When antimony replacing carbon in Si2CN4 (Aea2) is calculated with DFT-HSE06, the nearest-neighbour Sb–N distance, charge state -2 is 1.95 Å, the distance of the Sb atom from the lattice site, charge -2 is 1.26 Å, the nearest-neighbour Sb–N distance, charge state -3 is 1.94 Å and the distance of the Sb atom from the lattice site, charge -3 is 1.02 Å.